Simulation summary

formula  space group  system  functional  remark  result
Ba₂TaRuO₆  P4/mmm  -  BEEF-vdW  -  DOS within ~0.4 eV of EF 0.276 states/eV per atom; DOS spin polarization near EF -5.53 %; maximum spin magnetic moment on a single atom 0.321 Bohr magnetons
CaZnAl(100) surface  Imm2  9.0 Å thick  EV93  -  work function 3.30 eV
SrRhF₆(112̄0) surface  R3̄m  3.6 Å thick  PBEsol+SOC  -  maximum spin magnetic moment on a single atom 0.550 Bohr magnetons; magnitude of the largest atomic orbital magnetic moment 0.326 Bohr magnetons
Hf2ZrRu3Ge2Si  Amm2  -  r2SCAN  -  average distance from Zr to its 11 nearest neighbors 2.894 Å
TaCrMo4C4  P2/m  -  WC  -  net spin moment 0.12 μB per atom
Zr3Au  P4/mmm  Ni substituting for Au, 1 in 8  r2SCAN  -  DOS within ~0.4 eV of EF 0.817 states/eV per atom
Co₅Ni₃Cu₂  Pm  neutral Ni-on-Cu antisite defect (next to 8 Co, 2 Cu and 2 Ni), 40-atom supercell, elemental reference states  SevenNet-l3i5 (machine-learned potential)  -  formation enthalpy -0.23 eV
PtGeTe(100) surface  Pca2₁  12.5 Å thick  TPSS  -  work function 4.65 eV
Sc2Rh5ZnB2  P4/mbm  Ga substituting for B, 1 in 8  HSE06  -  energy of substitution 1.25 eV
CaScSe₂(112̄0) surface  R3̄m  5.9 Å thick  HSE06  -  computed band gap 0.00 eV
Nb2Fe  I4/mcm  (100) surface, 9.0 Å film  HSE06  -  net spin moment 0.30 μB per atom
Nb₅Si₃  Fmmm  Bi-on-Si substitution (site 3 of 3), 1 of 12 replaced  r2SCAN  -  energy of substitution 4.41 eV
Cr₄Al  -  (110) thin film, slab thickness ca. 9 Å, Miller indices {310} referred to the underlying cubic lattice  PBEsol  -  lattice parameter a 2.857 Å; cell parameter along the b axis 9.034 Å; mean NN distance 2.316 Å; thickness between the outermost atoms 8.036 Å
Na₅H₄F(100) surface  C2/m  9.7 Å thick  optB88-vdW  -  computed band gap 1.88 eV
ScAg₂InO₄(101̄0) surface  P3̄m1  11.2 Å thick  HSE12s  -  E_vac − E_CBM 4.03 eV
ordered In₀.₅Al₁.₅NAs(112̄0) surface  P3m1  7.3 Å thick  HSE12s  doubtful: this k-mesh is coarse for a metal  E_vac − E_CBM 4.14 eV